{"formula": "amorphous TiSi2O6", "case": "one CH4 molecule", "xc": "r2SCAN on r2SCAN+rVV10 geometries", "remark": "not checked against measurements; a learned potential made the glass; in some cells a lower path may be missing, or counted from a lower form of the glass", "median migration energy E_m of 5 model cells (deepest site to the peak of the lowest-barrier path across the glass) [eV]": 1.94}
{"formula": "La2Si2O7 with an amorphous structure", "case": "one Kr atom, at one cell's bottleneck, centred 1.98 Å from the nearest atom of the undisturbed glass, closest contact Kr to O 2.78 Å", "xc": "r2SCAN on r2SCAN+rVV10 geometries", "remark": "not checked against measurements; a learned potential made the glass; bonds of the glass change; the gas only turns or shifts at the saddle; a lower path may be missing; counted from a lower form of the glass", "migration energy E_m (deepest site to the peak of the lowest-barrier path across the glass) [eV]": 3.01}
{"formula": "Hf2Si2O5N2 with an amorphous structure", "case": "one He atom, at one cell's bottleneck, in a ring of 2 Hf, 2 Si, 2 N and 2 O atoms, centred 1.84 Å from the nearest atom of the undisturbed glass, closest contact He to O 2.06 Å", "xc": "rev-vdW-DF2 on r2SCAN+rVV10 geometries", "remark": "not checked against measurements; a learned potential made the glass; a structure isn't fully relaxed", "migration energy E_m (deepest site to the peak of the lowest-barrier path across the glass) [eV]": 1.57}
{"formula": "Y2O3 with an amorphous structure", "case": "one N2 molecule, at one cell's bottleneck, in a ring of 4 Y and 4 O atoms, centred 1.33 Å from the nearest atom of the undisturbed glass, closest contact N to O 2.00 Å", "xc": "PBE0-D3(BJ) on r2SCAN+rVV10 geometries", "remark": "not checked against measurements; a learned potential made the glass; bonds of the glass change; the gas is partly an ion, which semilocal DFT favours; a lower path may be missing; counted from a lower form of the glass", "migration energy E_m (deepest site to the peak of the lowest-barrier path across the glass) [eV]": 3.22}